Simulation summary

| compound | space group | functional | largest persistent d-electron local moment in the paramagnet [Bohr magnetons] | maximum equal-time d-shell moment [Bohr magnetons] | quasiparticle mass enhancement |
|---|---|---|---|---|---|
| C4Ti2WZr | #12 | PBEsol+DMFT | 0.000 | 1.497 | 1.033 |